First-principles data

At the HSE06 level, substitutional zinc in silicon-I (charge 0, spin 1, about C3v symmetry) (remark: the ground state is unsure; sensitive to the k-mesh) shows a summed spin population Σρ(Si) of 1.75 electrons and a summed spin population Σρ(Zn) of 0.25 electrons.